DFT results

the H-decorated V_O near the interface of SiO2 on Si0.75Ge0.25(110) strained to match Si (d_int = 0.3 Å (in a-SiO2, from interface #1)) was studied in r²SCAN (remark: one site in one model; this method missed its lab check), where its Si–H bond length in charge state 0 equals 1.483 Å, its ω_e of the Si-H stretch, charge state 0 equals 2086 cm⁻¹, its anharmonic ν̃(Si–H) stretch, charge state 0 equals 1949 cm⁻¹, its harmonic Si-D stretch wavenumber at charge state 0 equals 1501 cm⁻¹ and its anharmonic Si-D stretch wavenumber at charge state 0 equals 1431 cm⁻¹.
A surface Co atom (bonded to 9 Co, and to O of the adsorbate; 0.1 Å above the adsorbate-free surface's top heavy atom; one of 4 alike) beside the adsorbed product of the step O2 → O* + O* (O2 dissociates at its O-O bond) on bare Co(0001) slab (coverage 1.19 × 10¹⁴ cm⁻²) was studied in PBEsol ΔSCF on r2SCAN+rVV10 geometries (remark: its calibration, in a metal, may not carry over; the product may have lower forms; about the mean of a spin-split line), where its binding energy of the Co 2p3/2 photoemission line (zero at the Fermi level, calibrated using one measured line) equals 778.38 eV.
the aqueous cleavage of the Si-H bond of SiH(SiH3)(OH)-H (a cluster model of silicon) by HF2⁻ (3 further explicit waters, etchant at 1 mol/L, associative path) was studied in LC-ωPBE-D3(BJ)/SMD//B3LYP-D4 (remark: this method missed its lab check), where its free energy of activation ΔG_act (25 °C, max. rise from reactants or any prior minimum) equals 61.0 kJ mol⁻¹ and its log10 of the per-bond transition state theory rate in s⁻¹ at 25 °C in 1 M etchant equals 2.1.
A hydrogen–hydrogen defect pair (H_i–H_i) in ordered Hf0.5Zr0.5O2 (Pc) (polar orthorhombic phase, Hf and Zr in alternate (001) planes, charge -2, C1 symmetry, local vibrational mode: the 6th highest of 6, shared by the defect's H and H) was studied in r²SCAN, where its harmonic wavenumber equals 903 cm⁻¹.